First-principles data

Q: What does HSE06 give for a potassium atom occupying an aluminum lattice site in Al4AsSb3 (P-43m) (ordered alloy)?
A: The distance from the K atom to its nearest neighbour, As (charge -2) is 2.94 Å and the displacement of the K atom from the lattice site (charge -2) is 0.89 Å.